First-principles data

CaIrSn (P4/nmm), +1.5% biaxial strain in the (001) plane / DFT-PBEsol / softest optical mode frequency at q = 0 (negative if unstable): 81.41 cm⁻¹
CaPd2Sn (R-3m), +4.5% uniaxial strain along [1-100] / DFT (r2SCAN) / softest optical mode frequency at q = 0 (negative if unstable): 69.74 cm⁻¹
Rh4Sn3Pb5 (P-43m), +1.2% uniaxial strain along [110] / DFT (r2SCAN) / softest optical mode frequency at q = 0 (negative if unstable): 44.98 cm⁻¹
BaCaAu2Bi2 (P-3m1), on the lattice of BaCaAu2Sb2 / DFT (r2SCAN) / softest optical mode frequency at q = 0 (negative if unstable): 32.11 cm⁻¹
L10 NbIr, +1.6% biaxial strain in the (110) plane / hybrid DFT (HSE06) / softest optical mode frequency at q = 0 (negative if unstable): 142.0 cm⁻¹
Ti3Zn2Ga (P4/mmm) / PET-OMat-S (machine-learned potential) / softest optical mode frequency at q = 0 (negative if unstable): 101.9 cm⁻¹
AgZn2InO4 (I-42m) / DFT (LDA) / softest optical mode frequency at q = 0 (negative if unstable): 30.92 cm⁻¹
ZrTiZn4 (F-43m), +0.75% biaxial strain in the (001) plane / DFT-PBEsol / softest optical mode frequency at q = 0 (negative if unstable): 100.7 cm⁻¹